Relaxed structures from a DFT study of Cu on Ge's site at the 90° Shockley partial in Ge (Fd-3m)

They can include metastable forms and reference structures, such as a clean host or a free molecule. Learned potentials proposed many of the starting structures, and made any amorphous part.

The defect in the dipole's cell (CuGe575, charge -1), relaxed in r2SCAN:
576
Lattice="19.6666 -19.7399 -0.006 21.9507 19.7399 -0.0039 0 0 16.0607" pbc="T T T"
Ge 24.101 -13.553 0.044
Ge 26.37 -12.688 0.027
Ge 12.454 -10.276 0.045
Ge 19.454 -10.266 0
Ge 14.796 -9.448 0.013
Ge 27.406 9.458 0.002
Ge 22.744 10.285 -0.006
Ge 29.741 10.292 0.04
Ge 15.838 12.701 0.03
Ge 22.711 12.749 0.042
Ge 18.104 13.573 0.043
Ge 21.935 -16.846 0.123
Ge 17.295 -16.007 0.108
Ge 17.187 -13.544 0.068
Ge 19.502 -12.727 0.067
Ge 7.795 -6.944 0.06
Ge 10.126 -6.039 0.051
Ge 10.117 -3.517 0.072
Ge 33.169 -3.015 0.109
Ge 5.275 -2.867 0.121
Ge 36.939 2.889 0.119
Ge 9.043 3.027 0.116
Ge 32.091 3.531 0.072
Ge 4.541 3.732 0.108
Ge 32.08 6.054 0.053
Ge 34.412 6.959 0.062
Ge 25.022 13.569 0.054
Ge 18.004 16.027 0.103
Ge 24.919 16.031 0.103
Ge 20.273 16.872 0.111
Ge 39.628 -0.405 0.206
Ge 2.586 0.43 0.218
Ge 4.939 -0.407 0.277
Ge 37.273 0.428 0.271
Ge 32.725 -0.636 0.547
Ge 9.488 0.649 0.55
Ge 30.347 -0.656 1.485
Ge 11.864 0.667 1.49
Ge 16.444 -0.407 1.747
Ge 23.399 -0.409 1.814
Ge 18.807 0.411 1.814
Ge 25.76 0.422 1.754
Ge 29.785 -10.224 1.92
Ge 32.089 -7.088 1.924
Ge 18.327 -6.985 1.939
Ge 25.225 -6.989 1.929
Ge 20.663 -6.169 1.932
Ge 27.526 -6.185 1.906
Ge 20.773 -3.706 1.886
Ge 27.587 -3.745 1.867
Ge 13.726 -3.626 1.891
Ge 29.9 -3.037 1.855
Ge 16.127 -2.852 1.873
Ge 23.106 -2.862 1.877
Ge 19.1 2.863 1.88
Ge 26.077 2.871 1.884
Ge 12.309 3.048 1.861
Ge 28.48 3.639 1.894
Ge 21.432 3.707 1.891
Ge 14.622 3.752 1.869
Ge 14.681 6.192 1.913
Ge 21.543 6.17 1.937
Ge 16.981 6.996 1.935
Ge 23.872 6.998 1.949
Ge 10.122 7.101 1.931
Ge 12.44 10.237 1.93
Ge 22.956 -12.725 2.048
Ge 15.976 -10.256 2.03
Ge 22.91 -10.268 1.987
Ge 18.311 -9.45 2.015
Ge 25.206 -9.435 1.97
Ge 11.299 -6.909 2.045
Ge 34.36 -6.243 2.037
Ge 13.657 -6.111 1.955
Ge 28.547 6.125 1.958
Ge 7.851 6.256 2.045
Ge 30.907 6.923 2.048
Ge 17.002 9.443 1.98
Ge 30.916 9.433 2.045
Ge 23.904 9.464 1.998
Ge 19.292 10.287 1.994
Ge 26.232 10.282 2.013
Ge 19.253 12.745 2.044
Ge 18.483 -16.832 2.127
Ge 20.774 -15.999 2.124
Ge 13.679 -13.573 2.082
Ge 20.657 -13.539 2.095
Ge 16.006 -12.731 2.075
Ge 11.284 -9.419 2.051
Ge 6.585 -6.143 2.073
Ge 34.301 -3.81 2.105
Ge 6.506 -3.668 2.114
Ge 36.522 -2.878 2.116
Ge 8.825 -2.767 2.121
Ge 33.389 2.785 2.12
Ge 5.689 2.896 2.124
Ge 35.708 3.691 2.113
Ge 7.912 3.825 2.111
Ge 26.211 12.755 2.055
Ge 21.546 13.576 2.056
Ge 21.439 16.035 2.11
Ge 23.73 16.865 2.12
Ge 1.473 -0.409 2.219
Ge 40.742 0.441 2.207
Ge 36.165 -0.425 2.303
Ge 6.051 0.445 2.306
Ge 8.431 -0.325 2.487
Ge 33.783 0.341 2.483
Ge 12.928 -0.312 3.571
Ge 29.281 0.323 3.568
Ge 26.881 -0.417 3.736
Ge 15.328 0.422 3.738
Ge 19.928 -0.423 3.828
Ge 22.28 0.425 3.829
Ge 28.645 -9.444 3.928
Ge 21.798 -6.993 3.948
Ge 28.632 -7.024 3.918
Ge 30.947 -6.32 3.92
Ge 24.109 -6.152 3.932
Ge 17.165 -6.135 3.927
Ge 30.952 -3.918 3.888
Ge 17.273 -3.681 3.881
Ge 24.218 -3.693 3.889
Ge 19.641 -2.878 3.891
Ge 26.535 -2.863 3.866
Ge 12.559 -2.762 3.895
Ge 29.654 2.774 3.893
Ge 15.67 2.869 3.87
Ge 22.566 2.88 3.895
Ge 17.989 3.693 3.892
Ge 24.926 3.707 3.898
Ge 11.258 3.932 3.893
Ge 18.093 6.154 3.939
Ge 11.262 6.334 3.928
Ge 13.578 7.035 3.925
Ge 20.402 6.994 3.95
Ge 13.581 9.455 3.944
Ge 26.373 -12.689 4.039
Ge 26.361 -10.255 3.971
Ge 21.771 -9.458 3.998
Ge 14.797 -9.441 4.036
Ge 14.821 -6.957 3.962
Ge 25.03 6.173 3.952
Ge 27.383 6.974 3.969
Ge 20.433 9.456 3.997
Ge 27.412 9.459 4.015
Ge 15.871 10.266 3.992
Ge 22.743 10.285 4.01
Ge 15.839 12.702 4.045
Ge 21.933 -16.839 4.141
Ge 17.298 -15.994 4.127
Ge 24.105 -13.557 4.06
Ge 17.199 -13.529 4.095
Ge 19.507 -12.692 4.107
Ge 12.457 -10.271 4.056
Ge 19.435 -10.224 4.069
Ge 7.798 -6.943 4.074
Ge 10.13 -6.041 4.068
Ge 10.119 -3.518 4.088
Ge 33.17 -3.013 4.124
Ge 5.275 -2.865 4.136
Ge 36.943 2.894 4.136
Ge 9.04 3.03 4.131
Ge 32.095 3.534 4.088
Ge 4.542 3.731 4.12
Ge 32.087 6.057 4.07
Ge 34.421 6.966 4.082
Ge 29.75 10.292 4.052
Ge 22.711 12.749 4.057
Ge 18.105 13.574 4.058
Ge 25.022 13.57 4.068
Ge 18.005 16.031 4.119
Ge 24.92 16.032 4.117
Ge 20.275 16.876 4.127
Ge 39.631 -0.398 4.223
Ge 2.587 0.434 4.233
Ge 4.94 -0.405 4.292
Ge 37.275 0.432 4.287
Ge 32.728 -0.633 4.562
Ge 9.487 0.651 4.564
Ge 30.349 -0.654 5.501
Ge 11.863 0.667 5.504
Ge 16.447 -0.418 5.771
Ge 23.4 -0.409 5.829
Ge 18.808 0.408 5.831
Ge 25.76 0.422 5.769
Ge 29.778 -10.223 5.943
Ge 32.088 -7.087 5.94
Ge 18.307 -6.984 5.913
Ge 25.23 -6.991 5.944
Ge 27.528 -6.183 5.92
Ge 20.775 -3.712 5.901
Ge 27.589 -3.744 5.882
Ge 13.729 -3.632 5.91
Ge 29.901 -3.035 5.87
Ge 16.133 -2.868 5.898
Ge 23.104 -2.862 5.892
Ge 19.1 2.862 5.896
Ge 26.077 2.872 5.9
Ge 12.307 3.049 5.876
Ge 28.48 3.64 5.908
Ge 21.432 3.706 5.907
Ge 14.62 3.754 5.885
Ge 14.679 6.194 5.929
Ge 10.12 7.101 5.947
Ge 12.435 10.236 5.95
Ge 22.959 -10.259 6.003
Ge 16.029 -10.217 6.034
Ge 25.241 -9.435 5.968
Ge 20.645 -6.176 5.951
Ge 13.665 -6.117 5.974
Ge 28.547 6.125 5.972
Ge 21.543 6.17 5.953
Ge 16.98 6.997 5.951
Ge 23.873 6.997 5.964
Ge 17.001 9.444 5.996
Ge 23.906 9.464 6.012
Ge 19.291 10.287 6.009
Ge 26.235 10.282 6.027
Ge 18.488 -16.82 6.145
Ge 20.777 -15.981 6.143
Ge 13.699 -13.559 6.1
Ge 16.027 -12.697 6.101
Ge 22.955 -12.719 6.052
Ge 11.286 -9.421 6.065
Ge 18.376 -9.418 6.149
Ge 11.305 -6.911 6.062
Ge 34.36 -6.243 6.052
Ge 6.587 -6.144 6.088
Ge 34.301 -3.809 6.119
Ge 6.507 -3.668 6.128
Ge 36.523 -2.876 6.132
Ge 8.827 -2.767 6.136
Ge 33.394 2.789 6.136
Ge 5.686 2.899 6.141
Ge 35.715 3.701 6.129
Ge 7.909 3.827 6.127
Ge 7.849 6.259 6.062
Ge 30.906 6.924 6.061
Ge 30.918 9.434 6.06
Ge 19.254 12.745 6.059
Ge 26.212 12.756 6.069
Ge 21.547 13.575 6.071
Ge 21.439 16.034 6.124
Ge 23.73 16.863 6.133
Ge 20.643 -13.504 6.15
Ge 1.474 -0.411 6.232
Ge 40.747 0.448 6.225
Ge 36.166 -0.42 6.32
Ge 6.053 0.447 6.322
Ge 8.431 -0.324 6.502
Ge 33.784 0.344 6.499
Ge 12.927 -0.313 7.586
Ge 29.279 0.322 7.583
Ge 19.927 -0.429 7.843
Ge 26.879 -0.42 7.751
Ge 15.326 0.423 7.753
Ge 22.279 0.421 7.844
Ge 21.659 -9.563 7.931
Ge 21.785 -7.075 7.936
Ge 28.628 -7.026 7.933
Ge 30.944 -6.322 7.936
Ge 24.084 -6.172 7.938
Ge 30.95 -3.92 7.903
Ge 17.279 -3.714 7.912
Ge 24.213 -3.706 7.899
Ge 19.638 -2.887 7.904
Ge 26.53 -2.867 7.88
Ge 12.56 -2.763 7.91
Ge 29.652 2.773 7.907
Ge 15.669 2.87 7.885
Ge 22.566 2.878 7.91
Ge 17.988 3.693 7.907
Ge 24.926 3.705 7.913
Ge 11.257 3.932 7.909
Ge 11.262 6.335 7.944
Ge 13.577 7.035 7.941
Cu 19.45 -10.264 8.016
Ge 26.34 -10.253 7.999
Ge 14.801 -9.459 8.036
Ge 28.631 -9.446 7.954
Ge 14.829 -6.972 7.984
Ge 17.188 -6.183 7.951
Ge 18.093 6.154 7.954
Ge 25.03 6.173 7.966
Ge 20.402 6.994 7.965
Ge 27.383 6.973 7.984
Ge 13.581 9.456 7.961
Ge 20.434 9.457 8.011
Ge 27.412 9.459 8.03
Ge 15.87 10.266 8.008
Ge 22.745 10.285 8.024
Ge 21.935 -16.85 8.148
Ge 17.31 -15.975 8.144
Ge 17.248 -13.492 8.111
Ge 24.094 -13.55 8.074
Ge 26.366 -12.689 8.056
Ge 12.459 -10.272 8.071
Ge 7.799 -6.944 8.089
Ge 10.132 -6.042 8.082
Ge 10.12 -3.519 8.103
Ge 33.169 -3.015 8.139
Ge 36.95 2.906 8.15
Ge 9.038 3.03 8.147
Ge 32.092 3.533 8.101
Ge 4.54 3.736 8.139
Ge 32.083 6.056 8.082
Ge 34.414 6.962 8.091
Ge 29.75 10.291 8.066
Ge 15.838 12.703 8.061
Ge 22.712 12.748 8.072
Ge 18.105 13.573 8.073
Ge 25.023 13.57 8.083
Ge 18.005 16.029 8.133
Ge 24.92 16.033 8.131
Ge 20.276 16.872 8.139
Ge 19.556 -12.589 8.182
Ge 5.277 -2.867 8.151
Ge 39.631 -0.403 8.235
Ge 2.59 0.427 8.245
Ge 4.943 -0.407 8.306
Ge 37.28 0.437 8.302
Ge 32.724 -0.636 8.576
Ge 9.486 0.652 8.58
Ge 30.345 -0.657 9.515
Ge 11.863 0.667 9.519
Ge 16.446 -0.42 9.784
Ge 23.397 -0.419 9.842
Ge 18.807 0.406 9.844
Ge 25.757 0.418 9.783
Ge 18.285 -9.586 9.901
Ge 18.324 -7.084 9.945
Ge 25.214 -7 9.949
Ge 20.644 -6.216 9.93
Ge 27.517 -6.19 9.934
Ge 20.768 -3.74 9.906
Ge 27.583 -3.749 9.895
Ge 13.728 -3.635 9.925
Ge 29.897 -3.039 9.885
Ge 16.132 -2.871 9.911
Ge 23.098 -2.876 9.901
Ge 19.1 2.861 9.91
Ge 26.075 2.869 9.914
Ge 12.307 3.048 9.891
Ge 28.478 3.638 9.923
Ge 21.432 3.705 9.921
Ge 14.62 3.754 9.9
Ge 14.679 6.194 9.944
Ge 22.886 -10.27 9.955
Ge 29.777 -10.224 9.96
Ge 25.19 -9.446 9.998
Ge 32.087 -7.087 9.955
Ge 13.664 -6.121 9.984
Ge 28.546 6.124 9.988
Ge 21.544 6.17 9.967
Ge 16.98 6.997 9.966
Ge 23.873 6.997 9.979
Ge 10.119 7.101 9.963
Ge 17.001 9.444 10.011
Ge 23.907 9.464 10.027
Ge 12.435 10.237 9.966
Ge 19.291 10.287 10.024
Ge 26.235 10.282 10.042
Ge 13.673 -13.58 10.11
Ge 20.665 -13.592 10.109
Ge 15.991 -12.727 10.092
Ge 22.952 -12.727 10.085
Ge 15.944 -10.251 10.084
Ge 11.285 -9.423 10.08
Ge 11.303 -6.913 10.078
Ge 34.359 -6.242 10.068
Ge 6.587 -6.145 10.102
Ge 34.3 -3.809 10.135
Ge 6.508 -3.67 10.144
Ge 36.523 -2.877 10.144
Ge 33.385 2.781 10.149
Ge 35.703 3.686 10.141
Ge 7.909 3.827 10.143
Ge 7.847 6.259 10.075
Ge 30.905 6.922 10.076
Ge 30.917 9.433 10.076
Ge 19.254 12.745 10.074
Ge 26.212 12.756 10.084
Ge 21.546 13.575 10.085
Ge 21.439 16.034 10.139
Ge 23.731 16.863 10.148
Ge 18.485 -16.837 10.154
Ge 20.787 -16.037 10.165
Ge 8.827 -2.768 10.151
Ge 1.474 -0.411 10.249
Ge 40.742 0.435 10.238
Ge 5.686 2.898 10.156
Ge 36.164 -0.422 10.331
Ge 6.051 0.446 10.338
Ge 8.43 -0.325 10.518
Ge 33.78 0.338 10.513
Ge 12.926 -0.314 11.601
Ge 29.277 0.319 11.598
Ge 26.878 -0.421 11.766
Ge 15.326 0.421 11.766
Ge 28.624 -7.027 11.947
Ge 30.941 -6.323 11.95
Ge 17.182 -6.199 11.947
Ge 30.949 -3.921 11.918
Ge 17.282 -3.721 11.916
Ge 24.213 -3.7 11.914
Ge 19.641 -2.895 11.911
Ge 26.53 -2.868 11.894
Ge 12.558 -2.764 11.924
Ge 19.927 -0.434 11.854
Ge 22.279 0.418 11.857
Ge 29.649 2.77 11.923
Ge 15.67 2.868 11.898
Ge 22.566 2.876 11.924
Ge 17.989 3.692 11.921
Ge 24.925 3.704 11.928
Ge 11.257 3.932 11.924
Ge 19.413 -10.267 11.993
Ge 26.333 -10.257 12.01
Ge 21.745 -9.472 11.98
Ge 28.625 -9.446 11.968
Ge 14.819 -6.969 12.001
Ge 21.789 -7.008 11.955
Ge 24.1 -6.161 11.953
Ge 18.093 6.154 11.968
Ge 25.029 6.172 11.981
Ge 11.261 6.334 11.959
Ge 13.577 7.037 11.955
Ge 20.403 6.994 11.979
Ge 27.382 6.973 12
Ge 13.58 9.456 11.976
Ge 20.435 9.457 12.026
Ge 27.411 9.458 12.046
Ge 15.871 10.266 12.023
Ge 22.745 10.285 12.039
Ge 24.107 -13.558 12.089
Ge 17.19 -13.544 12.103
Ge 19.509 -12.73 12.104
Ge 26.373 -12.69 12.076
Ge 12.43 -10.28 12.101
Ge 14.757 -9.451 12.068
Ge 7.798 -6.945 12.106
Ge 10.13 -6.042 12.097
Ge 10.118 -3.519 12.119
Ge 32.089 3.529 12.117
Ge 32.076 6.051 12.099
Ge 34.405 6.956 12.106
Ge 29.75 10.291 12.083
Ge 15.837 12.702 12.076
Ge 22.711 12.749 12.087
Ge 18.104 13.573 12.088
Ge 25.022 13.57 12.098
Ge 18.004 16.029 12.147
Ge 24.92 16.033 12.148
Ge 21.944 -16.868 12.174
Ge 17.293 -16.007 12.153
Ge 33.167 -3.016 12.155
Ge 5.278 -2.87 12.166
Ge 36.938 2.887 12.163
Ge 9.038 3.03 12.162
Ge 4.543 3.729 12.157
Ge 20.274 16.871 12.156
Ge 4.945 -0.412 12.324
Ge 39.627 -0.406 12.252
Ge 2.593 0.416 12.268
Ge 37.272 0.426 12.318
Ge 32.723 -0.638 12.592
Ge 9.485 0.651 12.595
Ge 30.345 -0.657 13.53
Ge 11.861 0.667 13.533
Ge 16.447 -0.422 13.795
Ge 25.758 0.42 13.799
Ge 20.771 -3.713 13.929
Ge 27.584 -3.748 13.911
Ge 13.727 -3.631 13.94
Ge 29.898 -3.039 13.9
Ge 16.134 -2.875 13.921
Ge 23.104 -2.866 13.919
Ge 23.398 -0.413 13.859
Ge 18.808 0.404 13.857
Ge 19.101 2.859 13.923
Ge 26.075 2.869 13.93
Ge 12.308 3.048 13.904
Ge 28.478 3.638 13.939
Ge 21.432 3.704 13.936
Ge 14.62 3.756 13.912
Ge 22.897 -10.274 14.007
Ge 29.775 -10.225 13.974
Ge 18.302 -9.466 14.034
Ge 25.195 -9.439 14.01
Ge 32.086 -7.089 13.97
Ge 18.326 -6.999 13.976
Ge 25.219 -6.993 13.968
Ge 20.66 -6.177 13.964
Ge 27.521 -6.188 13.951
Ge 13.66 -6.115 14.002
Ge 28.544 6.123 14.004
Ge 14.68 6.195 13.957
Ge 21.543 6.169 13.982
Ge 16.981 6.997 13.98
Ge 23.873 6.997 13.994
Ge 10.122 7.101 13.98
Ge 17.004 9.444 14.025
Ge 23.905 9.464 14.042
Ge 12.432 10.236 13.98
Ge 19.293 10.287 14.038
Ge 13.673 -13.578 14.124
Ge 20.658 -13.557 14.121
Ge 16 -12.739 14.108
Ge 22.954 -12.73 14.088
Ge 15.965 -10.264 14.066
Ge 11.271 -9.422 14.105
Ge 11.299 -6.912 14.094
Ge 34.357 -6.244 14.083
Ge 6.585 -6.145 14.118
Ge 7.851 6.257 14.094
Ge 30.902 6.921 14.093
Ge 30.907 9.432 14.099
Ge 26.233 10.282 14.057
Ge 19.253 12.745 14.089
Ge 26.21 12.756 14.099
Ge 21.546 13.574 14.101
Ge 18.483 -16.839 14.168
Ge 20.776 -16.013 14.166
Ge 34.299 -3.812 14.15
Ge 6.506 -3.67 14.16
Ge 36.521 -2.88 14.161
Ge 8.825 -2.767 14.166
Ge 33.386 2.782 14.165
Ge 5.69 2.897 14.173
Ge 35.704 3.686 14.156
Ge 7.912 3.826 14.16
Ge 21.438 16.032 14.155
Ge 23.729 16.86 14.166
Ge 1.472 -0.417 14.266
Ge 36.162 -0.428 14.349
Ge 40.742 0.436 14.253
Ge 6.052 0.446 14.354
Ge 8.431 -0.325 14.534
Ge 33.78 0.339 14.529
Ge 12.926 -0.31 15.614
Ge 29.279 0.321 15.614
Ge 26.88 -0.419 15.782
Ge 15.325 0.426 15.776
Ge 30.95 -3.92 15.933
Ge 17.279 -3.701 15.938
Ge 24.216 -3.693 15.933
Ge 19.641 -2.881 15.934
Ge 26.534 -2.865 15.911
Ge 12.556 -2.759 15.938
Ge 19.926 -0.425 15.873
Ge 22.279 0.423 15.874
Ge 29.651 2.772 15.938
Ge 15.67 2.872 15.909
Ge 22.565 2.878 15.94
Ge 17.99 3.692 15.935
Ge 24.925 3.706 15.944
Ge 11.261 3.931 15.938
Ge 26.332 -10.253 16.025
Ge 21.77 -9.453 16.026
Ge 28.625 -9.445 15.981
Ge 14.822 -6.963 16.015
Ge 21.797 -6.991 15.984
Ge 28.628 -7.025 15.963
Ge 30.943 -6.322 15.966
Ge 17.179 -6.169 15.983
Ge 24.109 -6.153 15.974
Ge 18.094 6.153 15.982
Ge 25.028 6.173 15.998
Ge 11.265 6.333 15.974
Ge 13.58 7.035 15.97
Ge 20.403 6.994 15.994
Ge 27.381 6.973 16.016
Ge 13.585 9.454 15.988
Ge 20.434 9.457 16.041
Ge 15.873 10.266 16.036
